When Ca3In3Sn2 (110) in Cmcm (8.7 Å film) is calculated with HSE06, the work function is 3.89 eV. When undoped GaAs (cubic, F-43m) is measured, the band gap is 1.4 eV (298 K). We ran DD-r2SCANH on Bi substituting for Ga in wurtzite GaAs in P63mc (1 in 18) and found that its calculated widest gap near the Fermi level is 0.510 eV and its calculated gap between filled and empty levels is 0.510 eV. When ordered W0.5Mo0.5Si (110) in P4mm (6.7 Å film) is calculated with HSEsol (remark: doubtful), the density of states within about 0.2 eV of the Fermi level is 0.423 states/eV per atom. When Mg4La2PtPd (010) in Amm2 (6.4 Å film) is calculated with r2SCAN+D3(BJ)+SOC (remark: doubtful: it includes the strain energy of another functional's geometry), the surface energy is 1.20 J/m². We ran HSE06 on the (110) surface of VCo3Ga2 in P4/mmm (7.6 Å film) and found that its calculated band gap is 0.00 eV. We ran SOGGA on BaMnRhP2 (100) in I-4m2 (7.8 Å film) and found that its net magnetic moment is 0.43 μB per atom. We ran optPBE-vdW on the (110) surface of Ru2Pt2NiAl5 in P4/mmm (4.3 Å film) (remark: doubtful: it includes the strain energy of another functional's geometry) and found that its surface energy is 1.77 J/m². When As at the S position in ε-indium sulphide (1 in 18) is calculated with SCAN+rVV10, the net spin moment of the cell is 1 μB and the largest spin moment on one atom is 0.304 μB.